First-principles data

Crystal	Space group	Method	Result
AuHg4I2	I4/mmm	r2SCAN+rVV10	mass density 9.01 g/cm³; formation energy ΔE_cp relative to the most competing phases 39 meV per atom; E_coh 1.52 eV/atom; density of states at the Fermi level 0.11 per eV per atom
Y3Si2	P4/mbm	LDA	mass density 4.80 g/cm³; formation energy ΔE_cp relative to the most competing phases 13 meV per atom; density of states at the Fermi level 0.93 per eV per atom
AlScSi	Cmcm	r2SCAN	mass density 3.22 g/cm³; formation energy ΔE_cp relative to the most competing phases 11 meV per atom; E_coh 4.71 eV/atom; density of states at the Fermi level 0.30 per eV per atom
Li12Na3CsGe4O16	I4/m	r2SCAN	mass density 3.44 g/cm³; formation energy ΔE_cp relative to the most competing phases 1 meV per atom; E_coh 4.41 eV/atom